DFT results

## tantalum pentoxide [Cmmm, No. 65], +2% strain applied along the [010] axis
PBEsol results
energy relative to the unstrained structure: 4.739 meV atom⁻¹
axial stress under uniaxial loading (tensile positive): 5.394 GPa

## Ca2GeN4Ti [I-4, No. 82]
LDA results
electron effective mass: 1.00 m0

## lanthanum diantimonide [Cmcm, No. 63], biaxially strained by -0.5% in the (001) plane
PBEsol results
mean density of states in a window of roughly ±0.2 eV centred on E_F: 0.530 states/eV per atom
energy relative to the unstrained structure: 0.512 meV atom⁻¹
⟨σ_∥⟩ (tension positive): -0.430 GPa

## ScGa2BN4 [P3m1], on the lattice of ScAl2BN4
PBEsol results
computed E_g^dir: 2.504 eV

## HfW [P4/mmm]
r2SCAN results
atomic volume: 18.5 Å³ per atom

## hcp rhodium [P63/mmc, No. 194]
PBEsol results
remark: doubtful
average Fermi velocity: 3.863 10⁵ m/s

## TaIr3 [Pm-3m], on the lattice of HfIr3
PBEsol results
mean density of states in a window of roughly ±0.2 eV centred on E_F: 0.370 states/eV per atom
average Fermi velocity: 5.967 10⁵ m/s

## Al2LaLuO6 [Pmma, No. 51], Pmma-ordered, unlike-pair fraction 67%
PBE results
electron effective mass: 0.83 m0